DFT results

r2SCAN on r2SCAN+rVV10 geometries predicts that a surface Zn atom (bonded to 4 O; 1.3 Å below the adsorbate-free surface's top heavy atom; one of 3 alike) beside intact adsorbed SiH2I2 on hydroxyl-covered wurtzite-type ZnO(0001) bearing 5.6 bridge-bonded OH groups per square nanometer (θ = 0.92 nm⁻²) (remark: the slab has an unscreened polarization field; at best metastable, as a reacted form is lower; a bond of the surface opens) has a Bader atomic charge q(Zn) in the electronic ground state of 1.29 e, a Bader charge on Zn in the core-hole state, including the charge of the hole of 1.85 e and an initial-state ΔBE(Zn 2p3/2) range across like atoms (max − min) of 0.14 eV.
DFT (r2SCAN) predicts that Zn migration by the interstitial mechanism in Ti3SiC2 in P63/mmc has a q$_{Bader}$(Zn) at the transition state of -0.67 e, a magnetic moment of Zn at the transition state of 0 μ_B, a transition-state relaxation volume of 10.9 Å³, a shortest Zn–Si separation in the transition-state geometry of 2.23 Å and a shortest Zn–Ti separation in the transition-state geometry of 2.49 Å.
DFT (r2SCAN) predicts that Zn migration by the vacancy mechanism in NbC in Fm-3m (on Nb's site, paired with a vacancy of Nb) has a zinc Bader net charge in the minimum-energy state of 1.08 e, a μ(Zn) in the lowest-energy state of 0 μ_B, a relaxation volume in the lowest-energy state of -3.6 Å³ and a d$_{min}$(Zn-C) in the lowest-energy configuration of 2.25 Å.
DFT (r2SCAN) predicts that an extra Zn atom in amorphous SiBCN with 8% H (charge 0, mean over cells' lowest sites) (remark: the glass is a bond-switching model; the guest binds to a flaw of the glass in some cells) has a net Bader charge of Zn of 1.15 e and a M$_{tot}$ of 0.0 μ_B.
DFT (r2SCAN) predicts that an extra Zn atom in amorphous Y2O3 (charge +2, mean over cells) (remark: a learned potential made the glass) has a Bader atomic charge of Zn at the TS of the hop of 1.21 e, a transition-state total magnetic moment for migration of 0.0 μ_B, a distance from Zn to its nearest atom at the transition state of migration of 1.86 Å and a glass strain energy at the top of the migration barrier of 3.04 eV.
DFT (r2SCAN) gives zinc diffusing interstitially in Mo$_2$N in I4$_1$/amd a q$_{Bader}$(Zn) at the transition state of -0.45 e, a magnetic moment of Zn at the transition state of 0 μ_B, a transition-state relaxation volume of 20.8 Å³, a shortest Zn–Mo separation in the transition-state geometry of 2.33 Å and a shortest Zn–N separation in the transition-state geometry of 2.89 Å.
DFT (r2SCAN) predicts that Zn_i in amorphous Ta$_{40}$W$_{35}$Si$_{25}$ (relaxation started from the biggest holes in the network, averaged over sites) (remark: a learned potential made the glass) has a Bader partial charge of zinc at rest, not at the saddle point of -0.47 e, an atoms-in-molecules (AIM) volume of Zn at its stable site of 13.6 Å³, a local magnetic moment of Zn in the relaxed position of 0 μ_B and a nearest-neighbor distance of Zn in the relaxed structure of 2.34 Å.
DFT (r2SCAN) predicts that Zn on Ta's site in TaB2 in P6/mmm has a Zn Bader charge of 1.02 e, a magnetic moment on the Zn atom of 0 μ_B, an Ω$_{rel}$ of -0.4 Å³, a closest Zn-B contact of 2.42 Å and a closest Zn-Ta contact of 3.08 Å.
DFT (r2SCAN) gives a vacant oxygen site neighboring zinc on the gallium site in beta-Ga$_2$O$_3$ (charge +1, on the O site with 3 Ga at 1.84 to 1.94 Å and the Ga site with 4 O at 1.84 to 1.87 Å, atom: Zn with 3 O at 1.84 to 1.86 Å, part of the defect) a ground-state q$_{Bader}$(Zn) of 1.26 e.
r2SCAN+rVV10 predicts that lone zinc adatom on suspended monolayer 1H-WSe$_2$ with one W and three of its coordinating Se atoms missing, cut from the upper surface (adsorption minimum, atom coming from beneath the sheet) has a net Bader charge of Zn of 0.41 e, a μ_Zn (Hirshfeld) of 0.00 μ_B, a M$_{tot}$ of 0.0 μ_B, a shortest Zn–Se distance d$_{min}$ of 2.47 Å and a shortest Zn–W distance d$_{min}$ of 2.69 Å.
DFT (r2SCAN) predicts that zinc on the nitrogen site in TaTiN$_2$ in I4$_1$/amd (ordered alloy) has a Zn Bader charge of -1.19 e, a magnetic moment on the Zn atom of 0 μ_B, an Ω$_{rel}$ of 12.3 Å³, a closest Zn-Ti contact of 2.29 Å and a closest Zn-Ta contact of 2.36 Å.
DFT (r2SCAN) gives Si on Ga's site next to Zn on Ga's site in CuAu-I ordered InGaAs2 in P-4m2 (In and Ga in alternate (001) planes (the real alloy is mostly random), charge 0, atom: Zn with 4 As at 2.46 to 2.53 Å, part of the defect) a ground-state q$_{Bader}$(Zn) of 0.58 e.
DFT (r2SCAN) gives zinc on the tantalum site in Ta$_4$N$_3$ in I4/mmm (vacancy-ordered rock-salt structure, lowest-energy inequivalent site) a Zn Bader charge of 0.60 e, a magnetic moment on the Zn atom of 0 μ_B, an Ω$_{rel}$ of -0.4 Å³, a closest Zn-N contact of 2.26 Å and a closest Zn-Ta contact of 2.72 Å.
r2SCAN on r2SCAN+rVV10 geometries gives a surface Zn atom (bonded to 3 S, and to O of the adsorbate; 2.0 Å below the adsorbate-free surface's top heavy atom) beside reacted O3 (split into 3 × O (on S and Zn)) on bare zinc-blende ZnS(110) (θ = 0.82 nm⁻²) (remark: other products may be lower) a Bader atomic charge q(Zn) in the electronic ground state of 1.06 e and a Bader charge on Zn in the core-hole state, including the charge of the hole of 1.56 e.